When F_i in a-In-Ga-Zn-O (In:Ga:Zn = 1:2:1) (charge -1, as a fluoride ion, with F bonded to Zn at 1.98 Å, Ga at 1.99 Å, Zn at 2.10 Å) is calculated with r2SCAN meta-GGA (remark: a learned potential made the glass), the highest harmonic LVM wavenumber of the defect in a rigid host is 436 1/cm and the Bader charge on that F atom is -0.79 e.
When the gas-phase ion-pair dissociation e⁻ + AsOF$_{3}$ → AsF$_{3}$⁺ + O⁻ + e⁻ is calculated with r2SCAN-D4//ωB97X-D3(BJ) (remark: not checked against measurements), the minimum energy thermochemically required for the reaction at 0 K is 13.49 eV.
We ran r2SCAN-D4//ωB97X-D3(BJ) on gaseous MoMe(CO)3⁺ (singlet, cation of: tricarbonyl(methyl)molybdenum) and found that its E$_{el}$(S = 1) − E$_{el}$(S = 0) is 0.42 eV.
We ran r2SCAN meta-GGA on cleavage through a sheet of Mg on Cu sites in the (111) plane of Cu (Fm-3m) (4.52 Mg per nm² or 1 per 4 primitive cells of the plane, neutral cell, cut between atomic planes 2.06 Å apart) (remark: not checked against measurements) and found that its energy per unit cross-sectional area to cleave into two relaxed surfaces is 2.66 J m⁻².
When the O-site F dopant in low-density a-InGaZnO$_{4}$ (4.75 g/cc) (on a threefold O site with In neighbors at 2.11, 2.14 and 2.26 Å in the pristine host, Fermi energy at the conduction band edge, with respect to ½F$_{2}$ and ½O$_{2}$) is calculated with DD-PBE0 (remark: a learned potential made the glass; not checked against measurements; one site in one model), the formation energy of the defect in the +1 charge state is -0.67 eV and the formation energy of the defect in the -1 charge state is -1.06 eV.
We ran transition-state theory on rev-vdW-DF2//r2SCAN+rVV10 on (cyclopentadienyl)tris(dimethylamido)hafnium adsorbed on a full inhibitor layer of benzotriazole (bound by benzotriazole → C6H5N3*; 2.0 per nm²), less one molecule per cell, on clean W(110) (surface cell area 1.48 nm², p = 10 Pa) (remark: not checked against measurements; with estimated vibrations) and found that its log10 of the fractional coverage of physisorbed or chemisorbed intact molecules in equilibrium with the gas at 250 °C, not counting reactions is -0.1.
When a vacant Li site (Va$_{Li}$) in LiAl (Fd$\bar{3}$m, no. 227) is calculated with RPBE (remark: the same calculation in r2SCAN missed its lab check on diffusion in compounds), the migration energy is 0.11 eV.
We ran optB88-vdW//rev-vdW-DF2 on the reaction CoCl2* → CoCl* + Cl* on Si-terminated CoSi2(111) (remark: the same calculation in rev-vdW-DF2 missed its lab check) and found that its activation barrier relative to the adsorbed reactant is 0.26 eV and its saddle-point energy with respect to the gaseous reactant is -3.11 eV.
We ran r2SCAN+rVV10//rev-vdW-DF2 on the reaction Rh(EtCp)(cod)* → Rh(cyclo[CCH2CH2CHCHCH2CH2CH])(EtCp)* + H* on Rh(211) (cod: 1,5-cyclooctadiene) (remark: this method puts whole depositions too far uphill; the slab's lower magnetic state isn't used) and found that its reaction energy for separately adsorbed reactants and products is -0.36 eV.
When a single gas-phase pair of neutral Cu and Ag atoms (lowest-lying state found, measured from the free-atom dissociation limit) is calculated with scalar-relativistic Hartree-Fock (remark: not checked against measurements), the interaction energy ΔE$_{int}$ at 0.7 Å is 609.7 eV, the interaction energy ΔE$_{int}$ at 0.8 Å is 367.0 eV, the interaction energy ΔE$_{int}$ at 0.9 Å is 230.5 eV, the interaction energy ΔE$_{int}$ at 1 Å is 147.2 eV, the interaction energy ΔE$_{int}$ at 1.1 Å is 95.13 eV and the interaction energy ΔE$_{int}$ at 1.2 Å is 61.92 eV.
We ran rev-vdW-DF2 on dissociation of adsorbed CH$_{2}$NH$_{2}$ into CHNH$_{2}$* and H* on Si-terminated Mo$_{3}$Si(110) (remark: this method missed its lab check) and found that its activation barrier relative to the adsorbed reactant is 0.91 eV.
We ran r2SCAN meta-GGA on maslovite (BiPtTe) (remark: without dispersion, so weakly bound layers or chains may lie too far apart) and found that its lattice parameter a is 6.724 Å.
We ran HSE06 hybrid DFT on CaPt5 (P6/mmm) (remark: not checked against measurements) and found that its Fermi surface area (both spin channels included) is 26.8 Å⁻², its ⟨v$_{F}$⟩ is 7.53 ×10⁵ m/s and its density of states at the Fermi level is 0.433 states/(eV atom).
When an O dopant on a N site (O$_{N}$) in β-Si$_{3}$N$_{4}$ (P6$_{3}$/m, no. 176) (-1 charged defects on the threefold-axis N site (2c), phonon scattering by free carriers not included, mean over crystal directions) is calculated with r2SCAN + T-matrix and Boltzmann transport (remark: this method missed its lab check on dopants that give free carriers; the defect's scattering is probably a little low; this method makes the pure crystal's conductivity far too high; a defect's relative effect may be much too large), the critical defect concentration for a 10% drop in κ$_{L}$ at 300 K is 8.5e+18 cm^-3 and the critical defect concentration for a 50% drop in κ$_{L}$ at 300 K is 1.4e+20 cm^-3.
We ran r2SCAN+rVV10 on XeF$_{2}$ on H-terminated Si(111), all top-layer Si dangling bonds capped by H (molecular adsorption, coverage 0.87 nm⁻²) (remark: not checked against measurements; at best metastable, as a reacted form is lower in r2SCAN+rVV10) and found that its E$_{ads}$ (negative for stable adsorption) is -0.21 eV.
We ran r2SCAN+rVV10 on the reaction O-H* + O-HfCl3* → (O)2HfCl2* + HCl (later ligand exchange; following O-H* + HfCl4 → O-HfCl3* + HCl; the grafted Hf is bonded to one O and one OH of the surface) on OH-covered a-SiO$_{2}$ with 4.1 OH nm⁻² (lateral cell area of 1.45 nm²) (remark: not checked against measurements; one patch of a glass that a learned potential made) and found that its E$_{rxn}$ to fully separated products is 0.89 eV, its ΔE$_{r}$ to the adsorbed product state, prior to desorption is 0.51 eV and its desorption energy of the gaseous product is 0.38 eV.
When a single W adatom on one pseudomorphic layer of Au grown on Ru(0001) is calculated with DFT (PBEsol) (remark: not checked against measurements; the adatom is metastable, as it's lower once it enters or rearranges the surface; functionals disagree on its spin; the added element's arrangement is assumed), the lowest hopping diffusion barrier is 0.146 eV and the activation energy for adatom exchange with a surface atom is 0.464 eV.
We ran LDA on r2SCAN+rVV10 geometries on a shorted capacitor of polar (Pca21) Hf0.5Zr0.5O2 (001) between RhAl(110) electrodes (8 cation planes thick, ordered alloy, CsCl-type RhAl strained to fit the film, abrupt single-domain model, polarization counted from cubic fluorite, polarized from bottom to top, with one O moved from the film's outermost layer into the electrode at the top interface, one per 79 Å², neutral cell) (remark: not checked against measurements; an electrode reconstructed; the defect is spread over several sites; an unfinished lab check has two electrodes in the wrong order) and found that its film-to-electrode O transfer energy ΔE is 2.73 eV.
We ran RPBE on rescaled r2SCAN geometries on a free-standing 0.71 nm thick (111) film of Au (Fm-3m) (3 atomic layers) and found that its density of states at the Fermi level is 0.333 states/(eV atom).
We ran r2SCAN+rVV10//rev-vdW-DF2 on the reaction Ta(CH$_{3}$)$_{3}$Cl$_{2}$* + Si* → Ta(CH$_{3}$)$_{3}$Cl* + SiCl* on Si-terminated TaSi$_{2}$(10$\bar{1}$2) (remark: this method puts whole depositions too far uphill) and found that its reaction energy for separately adsorbed reactants and products is -0.11 eV.
When a single gas-phase pair of neutral Ru and Re atoms (positive sign corresponds to δ+ on Re, lowest electronic state obtained) is calculated with scalar-relativistic r2SCAN, the dipole moment μ at an interatomic distance of 1.4 Å is -0.04 D, the dipole moment μ at an interatomic distance of 1.5 Å is 0.31 D, the dipole moment μ at an interatomic distance of 1.6 Å is 0.62 D, the dipole moment μ at an interatomic distance of 1.8 Å is 0.92 D and the dipole moment μ at an interatomic distance of 2 Å is 0.51 D.
When AlI3 adsorbed on Al/Rh-terminated RhAl(110) precovered with 2.8 Me-amd per nm² (1.77 nm² cell, Me-amd: N,N'-dimethylacetamidinate) is calculated with rev-vdW-DF2 (remark: it may split as it lands), the Bader charge on the adsorbate (net) is 0.01 e, the work function shift upon adsorption is 0.60 eV and the ω$_{max}$ of the adsorbate (harmonic) is 360 1/cm.
We ran HSE06 hybrid DFT on a Zr dopant on a Ga site (Zr$_{Ga}$) in monoclinic Ga$_{2}$O$_{3}$ (Wyckoff position 4i, 6-fold coordinated by O at 2.00 Å on average, Δμ$_{i}$ = 0 for all elements (elemental references)) (remark: a hybrid suits this metal reservoir poorly; not checked against measurements) and found that its formation energy ΔE$_{f}$ with the Fermi level at the center of the bandgap is -4.85 eV, its ground-state defect charge for E$_{F}$ − E$_{V}$ = E$_{g}$/2 is 1 e and its E$_{form}$ at the VBM (q = +1) is -6.97 eV.
We ran PBE0-D3(BJ) on the gas-phase reaction Zr(NMe2)(OH)3 → Zr(OH)3 + NMe2 (remark: not checked against measurements) and found that its bond dissociation enthalpy (BDE) at 298 K is 342.7 kJ/mol and its entropy change of the reaction at 298 K and 1 bar is 174 J/(mol K).
We ran PBEsol (partly with r2SCAN force constants) + T-matrix and Boltzmann transport on Br on C's site in 4H-SiC (P63mc) (4H polytype, hexagonal (h) C site, charge +3, no free-carrier scattering, 1e20 defects/cm³, 300 K, relaxation-time approximation) (remark: the same calculation in r2SCAN missed its lab check on dopants that give free carriers; the defect's scattering is probably a little low; from a small supercell, whose images affect the defect strongly) and found that its phonon frequency at 50% cumulative lattice thermal conductivity is 2.4 THz and its MFP at the 50% point of the phonon thermal conductivity accumulation function is 1500 nm.
We ran DD-PBE0 on fluorine substituting for oxygen in amorphous indium gallium zinc oxide (In:Ga:Zn = 5:1:3) (O site with d(O–Ga) = 1.79 Å, d(O–Zn) = 1.88 Å, d(O–In) = 2.10 Å in the defect-free cell) (remark: a learned potential made the glass; not checked against measurements; one site in one model; includes a lasting rearrangement of the glass) and found that its transition level (-1/+1) below E$_{c}$ is -0.83 eV.
We ran rev-vdW-DF2 on the reaction Mo(CH2CHCH2)Cp(CO)2* → Mo(CH2CCH2)Cp(CO)2* + H* on Mo(321) (remark: the barrier may be too low, as DFT didn't follow the whole path; the barrier may be far too high, as the path may not begin at the reactant's lowest pose) and found that its length of the breaking C-H bond in the transition state is 1.69 Å, its imaginary frequency of the transition state (magnitude, rigid slab) is 694 1/cm, its net Bader charge of the adsorbate at the transition state is -2.60 e and its zero-point energy contribution to the forward activation barrier is 0.02 eV.
When a Ga atom (with a share of the trapped electrons; neighbours O at 1.88, 1.90 and 1.94 Å; nearest metal Ga at 2.41 Å; 4.46 Å from the defect) at interstitial H (charge -1; as a hydroxyl; nearest metals Ga at 2.4 Å, Ga at 2.5 Å, Zn at 2.5 Å, Ga at 2.7 Å and Ga at 2.9 Å) in a-GaZnO (Ga:Zn = 1:1) is calculated with r2SCAN meta-GGA (remark: a learned potential made the glass; metals trap two of the electrons, and in HSE06 such forms are almost never as stable as charge +1; includes a lasting rearrangement of the glass), the change in s-orbital occupation in the atomic sphere relative to the same atom in the defect-free structure is 0.10.
When SrSn3 (R-3m) (r2SCAN structure) is calculated with HSE06 hybrid DFT, the areal ballistic conductance for transport normal to the (0001) plane is 0.278 ×10¹⁵ S/m², the areal ballistic conductance for transport normal to the (10$\bar{1}$0) plane is 0.257 ×10¹⁵ S/m², the areal ballistic conductance for transport normal to the (11$\bar{2}$0) plane is 0.262 ×10¹⁵ S/m² and the areal ballistic conductance for transport normal to the (10$\bar{1}$1) plane is 0.258 ×10¹⁵ S/m².
We ran ωB97M-V//PBE0-D3(BJ) on the gas-phase reaction Ru(EtCp)Me(CO)2 + H2 → Ru(EtCp)H(CO)2 + CH4 (remark: not checked against measurements) and found that its enthalpy of reaction at 298 K is -87.1 kJ/mol, its Gibbs energy change on reaction at 298 K and 1 bar is -95 kJ/mol, its Gibbs energy change on reaction at 500 K and 1 bar is -99 kJ/mol and its Gibbs energy change on reaction at 700 K and 1 bar is -101 kJ/mol.
We ran ωB97M-V/SMD//B3LYP-D4 on the first transition state in the aqueous cleavage of the Si-H bond of Si(SiH3)3-H (a cluster model of silicon) by HO2⁻ (keeping its O-O bond) (3 further explicit waters, etchant at 1 mol/L, associative path; at this point: Si-O forms) and found that its Wiberg bond index of the Si–H bond to the leaving group is 0.82, its partial charge on the central Si from IAO population analysis is 0.12 e, its leaving H atom charge (IAO) is -0.22 e and its Si-O Wiberg bond order (forming bond) is 0.17.
When an oxygen divacancy (Va$_{O}$–Va$_{O}$) in ordered Hf$_{0.5}$Zr$_{0.5}$O$_{2}$ (Pc, no. 7) (ordered alloy, lowest-energy configuration for each charge state) is calculated with r2SCAN meta-GGA (remark: not checked against measurements), the ΔV$_{rel}$ (q = -2, E$_{F}$ = E$_{V}$) is 0.2 Å³, the relaxation volume for q = -2, E$_{F}$ at the CBM is -4.0 Å³, the dΔE_f/dε for (001) in-plane biaxial strain (positive in tension), q = -2, ε$_{F}$ = 0 at the VBM is 45 meV/% and the strain derivative of the defect formation energy under uniaxial tension along [100], charge state -2, Fermi level at the VBM is 93 meV/%.